Simulation summary

| crystal | space group | theory | enthalpy of formation [eV/atom] |
|---|---|---|---|
| CoPbLi4O6 | #5 | r2SCAN+U | -1.64 |